DD-r2SCANH run on ordered Cs0.5K0.5H (R3m) finished: calculated smallest direct gap = 5.288 eV
HSEsol run on LiYAuIn (F-43m), on the lattice of LiYAuAl finished: calculated smallest direct gap = 1.424 eV
HSE06 run on Ga2Al3Sb5 (C2) finished: calculated smallest direct gap = 1.589 eV
HSE06 run on HKO2Si (Cmcm) finished: calculated smallest direct gap = 6.092 eV